DFT results

tetragonal In1 Mo1 Zr2 in P4/mmm, tetragonal
functional: DFT (r2SCAN)
shear modulus μ: 48 GPa
Young's modulus E: 127 GPa

double perovskite Ba₂YSbO₆ in Fm-3m, cubic
functional: DFT (r2SCAN)
shear modulus μ: 86 GPa
Young's modulus E: 216 GPa